HSE run on NaAlS2 (Pna21) finished: calculated least direct gap = 4.88 eV
r2SCAN+rVV10 run on Lu2BiCl2 (#164) finished: share of sunlight that a flat surface absorbs = 67 %, plasmonic quality −ε1/ε2 at 633 nm = 0.00, reflectance at 633 nm = 24 %